Simulation summary

PBE gives FeCoPt [P3m1] a net spin moment of 1.57 μB per atom.

LDA predicts that VSeTe [P6̄m2] has a net spin moment of 0.23 μB per atom.